Computed values

Compound	Space group	Method	Result	lab value
AgCdTe$_3$Tl	Cm	r2SCAN+rVV10	crystal density 6.44 g/cm3; energy relative to competing phases 56 meV atom⁻¹; cohesion energy 2.61 eV/atom; total density of states (TDOS) at E$_F$ 0.01 per eV per atom	-
ordered ZnSe$_{0.2}$S$_{0.8}$	I$\bar{4}$m2	DFT-r2SCAN	crystal density 4.40 g/cm3; energy relative to competing phases 6 meV atom⁻¹; cohesion energy 3.12 eV/atom	-
double perovskite Ba$_2$O$_6$SbSc	-	DFT-r2SCAN	crystal density 6.42 g/cm3; energy relative to competing phases -126 meV atom⁻¹; cohesion energy 5.72 eV/atom	Ba2O6SbSc (tetragonal): density 6.54 g/cm³
BaC$_2$O$_6$Zn	R3	r2SCAN+rVV10	crystal density 4.42 g/cm3; energy relative to competing phases 27 meV atom⁻¹; cohesion energy 5.67 eV/atom	-
K$_2$S$_3$Ti	C2/c	DFT-r2SCAN	crystal density 2.31 g/cm3; energy relative to competing phases -34 meV atom⁻¹; cohesion energy 4.14 eV/atom	-
InN$_4$PZn$_2$	Pmn2$_1$	r2SCAN+rVV10	crystal density 6.05 g/cm3; energy relative to competing phases -25 meV atom⁻¹; cohesion energy 4.11 eV/atom	-
GaN$_2$Ti$_4$	Cmcm	DFT-r2SCAN	crystal density 5.56 g/cm3; energy relative to competing phases 31 meV atom⁻¹; cohesion energy 5.83 eV/atom; total density of states (TDOS) at E$_F$ 0.43 per eV per atom	-
InMo$_2$O$_8$Rb	P$\bar{3}$m1	DFT-r2SCAN	crystal density 3.83 g/cm3; energy relative to competing phases 7 meV atom⁻¹; cohesion energy 5.23 eV/atom	-